Simulation summary

## PtSnTe$_{4}$ [P2/m, No. 10], uniaxial strain ∥ [010]: +2%
PBE+D3(BJ) results
DOS near E$_{F}$ (about ±0.2 eV): 0.367 states/eV per atom
strain energy E$_{s}$: 2.618 meV/atom
axial stress under uniaxial loading (tensile positive): 1.528 GPa